Simulation summary

NaMgBi (P63mc) was studied in HSE06 hybrid DFT, where its calculated Eg (direct) equals 0.44 eV.